* Tl3Zn2PdF9 (space group P-3m1): DFT-HSE06 calculated least direct gap 3.49 eV
* Ta5Mo2 (space group P-1): DFT-r2SCAN resistivity times mean free path along worst axis 7.91 ×10⁻¹⁶ Ω m²
* KCu3F8 (space group C2/m): DFT-r2SCAN nearest neighbours (Cu–F) 1.87 Å, nearest neighbours (K–F) 2.51 Å
* C4H18Cl6Hg3N2O2S2 (space group P-1): r²SCAN with spin–orbit coupling valence spin splitting 0.00 meV, valence spin splitting coefficient α 0.00 eV Å, conduction spin splitting 0.00 meV, conduction spin splitting coefficient α 0.00 eV Å